DFT results

r²SCAN+U+rVV10 run on tetragonal Rb₂CoPtCl₆ (P4/mmm, tetragonal) finished: E_f = -1.34 eV/atom
DFT (r2SCAN) run on cubic Zr₂CoOs (Fm3̄m, cubic) finished: E_f = -0.49 eV/atom
DFT (r2SCAN) run on rhombohedral Na₂UTiO₆ (R3̄, rhombohedral) finished: E_f = -2.95 eV/atom
DFT (r2SCAN) run on monoclinic CsBi₂F₇ (Cc, monoclinic), non-spin-polarized finished: E_f = -2.65 eV/atom